Q: What does r2SCAN+D3(BJ) give for trigonal MoSSe [P3m1]?
A: The V/N is 19.1 Å3/atom.

Task: estimate the HSE06 result for Nb4W5 [P-3m1] (remark: without LO-TO splitting).
Answer: top zone-centre optical mode 249 cm^-1